Computed values

formula	system	functional	remark	Arrhenius activation energy Ea with the adsorbed state as initial state, T = 250 °C [eV]	log10 of the surface reaction rate constant relative to the adsorbed state, k in s⁻¹, T = 250 °C	log10 of the reverse rate constant in s⁻¹ at 250 °C	log10 of the forward turnover frequency in s⁻¹ at 250 °C, neglecting the reverse reaction
amorphous SiO2 with 4.1 OH per nm²	reaction O-H* + Ru(tmm)(CO)3 → O-Ru(CO)3(tmm·H)* (Ru(tmm)(CO)3 = tricarbonyl(trimethylenemethane)ruthenium) at a full inhibitor layer of 1,2,4-triazole (bound by triazole + OH* → C2H2N3* + H2O; 3.4 per nm²), less one molecule per cell,, 1.45 nm² cell, gas at 10 Pa	transition-state theory on optB88-vdW//r2SCAN+rVV10	not checked against measurements; one patch of a glass that a learned potential made; the slab has a lower form; with estimated vibrations	1.34	-0.1	2.4	-6.4